Simulation summary

We ran r²SCAN+rVV10//rev-vdW-DF2 on the reaction AlH3(N(CH3)3)* → AlH3* + N(CH3)3* on Al-terminated θ-CuAl2(001) precovered with 2.2 Me-amd per nm² (1.83 nm² cell, Me-amd: N,N'-dimethylacetamidinate) (remark: the same calculation in rev-vdW-DF2 missed its lab check on clean surfaces' barriers; the layer has a lower arrangement that the search missed; the layer rearranges into a higher form than its reference, and a lower one may exist; no saddle, and the path may rise further) and found that its energy of the proposed path's top above the adsorbed reactant is 0.95 eV and its energy of the proposed path's top relative to the gas-phase reactant is -0.32 eV.
We ran DD-RSH-CAM on the point defect Co_i in rhombohedral PZT 50/50 (Pb2ZrTiO6) (R3m) (remark: a lower state may be missing; a further charge may be stable; this method missed its lab check) and found that its lowest stable charge is -1 e.